{"formula": "Ta₇Ni", "sg": "I4/mmm", "case": "P = 4.5 GPa", "xc": "HSE06", "mean density of states in a window of roughly ±0.2 eV centred on E_F [states/eV per atom]": 0.512}